Computed values

Mn$_4$Rb$_8$F$_{19}$ in Pm$\bar{3}$m, no. 221
functional: r²SCAN+U
atomic volume: 18.6 Å³ per atom

S$_3$F$_9$As in Cm, no. 8
functional: r²SCAN+D4
ΔH$_f$: -1.63 eV/atom

rock salt LaAs in Fm$\bar{3}$m, no. 225
functional: r²SCAN
ρ$_{calc}$: 5.96 g/cm³
E$_{coh}$ per atom: 5.24 eV/atom
total DOS at the Fermi energy: 0.00 per eV per atom
measured: cohesive energy = 1039 kJ/mol (heats of formation)

CrTl$_3$BrCl$_4$ in C2/c, no. 15
functional: r²SCAN+U+rVV10
ΔH$_f$: -1.14 eV/atom

In$_9$Ir$_2$Ba in P6/mmm, no. 191
functional: r²SCAN
rigidity modulus: 34 GPa
elastic modulus (E): 88 GPa

MnCr2WO8 in Immm
functional: r²SCAN+U
ΔH$_f$: -2.15 eV/atom

NbCsN$_2$ in I$\bar{4}$2d, no. 122
functional: r²SCAN
ρ$_{calc}$: 4.97 g/cm³
decomposition energy (negative if stable): -239 meV/atom
E$_{coh}$ per atom: 5.19 eV/atom

CoZr$_2$ in I4/mcm, no. 140
functional: GGA-PBE
ρ$_{calc}$: 7.25 g/cm³
decomposition energy (negative if stable): -10 meV/atom
E$_{coh}$ per atom: 6.07 eV/atom
total DOS at the Fermi energy: 1.34 per eV per atom